- C, nanosheet, εyy = +4.8%, other strain components zero, y in-plane and ⊥ shortest lattice vector: SCC-DFTB+LJ (tight binding) (remark: without LO-TO splitting) highest Γ-point phonon frequency 1643 cm⁻¹
- SnPt3 (Pm-3m, cubic), same cell size and shape as VPt3: DFT-PBE (remark: without LO-TO splitting) highest Γ-point phonon frequency 221 cm⁻¹
- Hg3S2Se (P-3m1): PET-OMAD-S (machine-learned potential) (remark: without LO-TO splitting) highest Γ-point phonon frequency 215 cm⁻¹
- TiSnSe4 (P3m1), +2.25% uniaxial strain along [0001]: PET-MAD-S 1.6+D3(BJ) (machine-learned potential) (remark: without LO-TO splitting) highest Γ-point phonon frequency 299 cm⁻¹
- Nowotny–Juza LiZnN, +1.6% biaxial strain parallel to (110), zero out-of-plane strain: PBE+D3 (remark: without LO-TO splitting) highest Γ-point phonon frequency 506 cm⁻¹
- 1T-HfSe2: PET-MAD-S 1.6+D3(BJ) (machine-learned potential) (remark: without LO-TO splitting) highest Γ-point phonon frequency 230 cm⁻¹
- Ba2TiPbO6 (Amm2): MACE-MPA-0 (machine-learned potential) (remark: without LO-TO splitting) highest Γ-point phonon frequency 662 cm⁻¹
- Mg2PCl (R3m, rhombohedral): DFT-PBE (remark: without LO-TO splitting) highest Γ-point phonon frequency 392 cm⁻¹